monoclinic CoNi₃Ge₄ [Pm], (1 1 1) facet, spin polarisation off by DFT-PBEsol => surface energy γ 1.68 J/m²
Na2Zn2O3 [P43212], (102) surface by DFT (r2SCAN) => surface energy γ 0.90 J/m²
SrTeO4 [P21/c], (111) surface by r²SCAN+rVV10 => surface energy γ 0.81 J/m²
tetragonal ScGa₃(NO₂)₄(NO₃)₁₆ [I4̄], (0 0 1) facet by r²SCAN+rVV10 (remark: may be polar) => surface energy γ 0.24 J/m²
Th3Pd5-type Er₃Si₅, (112̄1) facet by DFT (r2SCAN) => surface energy γ 1.06 J/m²
tetragonal PtZn₄ [I4/m], (1 2 1) facet by DFT (r2SCAN) => surface energy γ 1.00 J/m²
TlAg2GaTe4 [I-4], (121) surface by r²SCAN+rVV10 => surface energy γ 0.44 J/m²
tetragonal Gd₂Ni₂O₅ [P4/mmm], (1 0 3) facet by r²SCAN+U (remark: perhaps lowered by a distortion) => surface energy γ 0.60 J/m²
cubic GeTe [Fm-3m], (311) surface by r²SCAN+rVV10 => surface energy γ 0.41 J/m²
orthorhombic YNiO₃, (1 1 2) facet by DFT (r2SCAN) => surface energy γ 1.50 J/m²
Sb3Se4 [C2/m], (11-1) surface by r²SCAN+D4 => surface energy γ 0.16 J/m²
Mg15Si [P-6m2], (10-11) surface by DFT (r2SCAN) => surface energy γ 0.68 J/m²